Computed values

r2SCAN meta-GGA predicts that SrZn3In [I4mm] has a Sr 4d projected DOS at the Fermi level (states/eV per Sr atom) of 0.69, a Zn 3d projected DOS at the Fermi level (states/eV per Zn atom) of 0.009, an In 5s projected DOS at the Fermi level (states/eV per In atom) of 0.042 and an In 5p projected DOS at the Fermi level (states/eV per In atom) of 0.66.

r2SCAN+U shifted to the HSE06 gap gives BiCoO(PO4) [P21/c] a photon energy hν at the 1 per micron onset of direct absorption of 4.65 eV, a calculated E_onset − E_g of 0.07 eV, a photon energy hν at the 10 per micron onset of direct absorption of 5.40 eV, an α_direct at λ = 589 nm of 0.00 per μm and an ideal PCE at 0.5 μm absorber thickness (direct transitions only) of 0.0 %.

r2SCAN meta-GGA gives Hf2Pt9Sb [P4/mmm] a number of electrons in occupied 5d states per Hf atom of 2.9, an occupied Hf 5d band center relative to the Fermi level of -4.41 eV, a number of electrons in occupied 5d states per Pt atom of 9.0, an occupied Pt 5d band center relative to the Fermi level of -3.97 eV, a number of electrons in occupied 5s states per Sb atom of 1.7 and an occupied Sb 5s band center relative to the Fermi level of -10.67 eV.

r2SCAN meta-GGA predicts that TiVO3 [R3c] has an average on-site plus induced spin moment μ_s per V of 2.61 Bohr magnetons.

r2SCAN+rVV10 gives tetragonal BiOBr [P4/nmm] a hole effective mass m_h* in the (001) plane of 0.87 m0 and a hole eff. mass (c direction) of 4.3 m0.

r2SCAN+rVV10 gives Ba5In2As6 [Pbam] a formation energy relative to the convex hull of 4 meV/atom, a cohesive energy of 3.83 eV per atom and a density ρ of 5.44 g/cc.

HSE06 hybrid DFT gives C14H8Mn2N12W [P-1] a calculated band gap of 3.1 eV.

r2SCAN meta-GGA gives LaV2Fe9 [R-3m] an average net Bader charge per La atom of 1.27 e, an average net Bader charge per V atom of 0.83 e and an average net Bader charge per Fe atom of -0.33 e.

r2SCAN+U predicts that CeSc(BO3)2 [R-3] has an atomic volume of 12 Å³ per atom.

r2SCAN meta-GGA predicts that YZrCu4 [Pmmm] has a ΔH_f of -0.1 eV per atom.

r2SCAN+rVV10 gives BaB2Te2S6 [P-1] a 24 component of the elastic stiffness tensor in Voigt notation of 1.1 GPa, a 25 component of the elastic stiffness tensor in Voigt notation of 1.8 GPa, a 26 component of the elastic stiffness tensor in Voigt notation of -2.6 GPa, a 34 component of the elastic stiffness tensor in Voigt notation of -11.2 GPa, a 35 component of the elastic stiffness tensor in Voigt notation of 4.3 GPa and a 36 component of the elastic stiffness tensor in Voigt notation of 2.6 GPa.

r2SCAN meta-GGA gives YPd2Zn4 [P42/mnm] an average QTAIM atomic volume of Y of 15.8 Å³, an average QTAIM atomic volume of Pd of 21.7 Å³ and an average QTAIM atomic volume of Zn of 14.2 Å³.

r2SCAN meta-GGA predicts that Y2Mg3Au4 [P-3m1] has a bulk modulus of 77 GPa.

r2SCAN+rVV10 gives RbAuThSe3 [Cmcm] a ΔH_f of -1.5 eV per atom.

r2SCAN+U predicts that MgTi2O4 [I41/a] has a 11 component of the elastic stiffness tensor in Voigt notation of 293 GPa, a 12 component of the elastic stiffness tensor in Voigt notation of 90.6 GPa, a 13 component of the elastic stiffness tensor in Voigt notation of 123 GPa, a 33 component of the elastic stiffness tensor in Voigt notation of 216 GPa, a 44 component of the elastic stiffness tensor in Voigt notation of 67.0 GPa and a 66 component of the elastic stiffness tensor in Voigt notation of 49.8 GPa.

r2SCAN meta-GGA gives Ca2Rh5Si4 [Fmmm] a plasma frequency of 4.20 eV, an RMS Fermi velocity of 5.04 ×10⁵ m/s, a ρ_0λ product of 15.5 ×10⁻¹⁶ Ω m², a lowest Drude plasma frequency of 2.39 eV, an ω_p,max of 6.15 eV and a best-axis ρλ of 8.09 ×10⁻¹⁶ Ω m².

r2SCAN meta-GGA predicts that Ba5SrAg2 [Immm] has a ρλ product along the least favorable axis of 54.7 ×10⁻¹⁶ Ω m².

r2SCAN meta-GGA predicts that Ti3Ni4Si4 [Immm] has a ρλ product along the least favorable axis of 148 ×10⁻¹⁶ Ω m².

r2SCAN meta-GGA gives NaGdFeH6 [F-43m] a net spin moment of 0.8 μB per atom.

HSE06 hybrid DFT gives Ga2BiAs [R3m] a calculated E_g (with SOC) of 0.00 eV.

r2SCAN meta-GGA predicts that ZrNb3 [Immm] has a shear modulus G of 30.8 GPa, a tensile modulus of 86.3 GPa, a Poisson's ratio σ of 0.40, a density ρ of 8.02 g/cc, a bulk modulus −V(∂P/∂V) of 144 GPa and an A^U of 1.2. As measured, Nb0.75Zr0.25 (alloy) has a Young's modulus of 77.2 GPa (polycrystal, 77 K, 0.25 mm wire).

r2SCAN+rVV10 gives C8H8INO [P21/c] a ΔH_f of -0.1 eV per atom.

r2SCAN shifted to the HSE06 gap predicts that Rb3AcSb2O6 [P-3m1] has a zero-frequency electronic refractive index of 1.83, an ε_∞ of 3.34, an index of refraction n for 589 nm light of 1.88, a long-wavelength Δn of 0.063, a Δn(589 nm) of 0.080 and an Abbe number of 22.

r2SCAN+rVV10 predicts that Tl2TeO3 [P21/c] has a formation energy relative to the convex hull of 0.0 meV/atom, a cohesive energy of 3.65 eV per atom, a density ρ of 8.22 g/cc and a formation energy per atom including spin-orbit coupling of -0.963 eV per atom.

r2SCAN meta-GGA gives Mg3Ag3Ga8 [Immm] a reflectance at a wavelength of 450 nm of 72 %, a reflectance at a wavelength of 550 nm of 73 %, a reflectance at a wavelength of 633 nm of 71 % and a reflectance at a wavelength of 650 nm of 70 %.

r2SCAN meta-GGA predicts that Ba2Pd4AgIn3 [P-4m2] has an average net Bader charge per Ba atom of 1.30 e, an average net Bader charge per Pd atom of -0.80 e, an average net Bader charge per Ag atom of -0.22 e and an average net Bader charge per In atom of 0.27 e.

r2SCAN meta-GGA predicts that Nb2Mn3Co [P63/mmc] has a largest on-site spin moment (sphere-integrated) of 2.76 Bohr magnetons and an energy of the lowest competing magnetic order relative to the lowest altermagnetic order of -72 meV per magnetic atom.

r2SCAN meta-GGA predicts that Zr6PdC4 [Cmcm] has a Zr 4d projected DOS at the Fermi level (states/eV per Zr atom) of 0.42, a Pd 4d projected DOS at the Fermi level (states/eV per Pd atom) of 0.17 and a C 2p projected DOS at the Fermi level (states/eV per C atom) of 0.093.

r2SCAN meta-GGA predicts that Ni3Pt4Cu [Pmma] has a number of electrons in occupied 3d states per Ni atom of 8.7, an occupied Ni 3d band center relative to the Fermi level of -2.11 eV, a number of electrons in occupied 5d states per Pt atom of 9.0, an occupied Pt 5d band center relative to the Fermi level of -3.59 eV, a number of electrons in occupied 3d states per Cu atom of 9.7 and an occupied Cu 3d band center relative to the Fermi level of -2.60 eV.

r2SCAN meta-GGA predicts that RhPdGe2 [Pmc21] has a CIE L* of 78, a CIELAB a* of -1, a b* value of 0.00 and a C* (CIELAB color) of 1.

r2SCAN meta-GGA predicts that Mg2AgZn [P4/mmm] has an unscreened Drude plasma energy of 8.11 eV, a lowest-energy plasmon of 10.28 eV, a localized surface plasmon resonance quality factor −ε_1/ε_2 at 633 nm of 1.9, an α_s (opaque sample) of 16 %, a VLT (10 nm film) of 22 % and a bandwidth of hyperbolic dispersion of 0.00 eV.

r2SCAN meta-GGA gives CaMg2Sn2 [I4/mmm] a calculated band gap of 0.0 eV.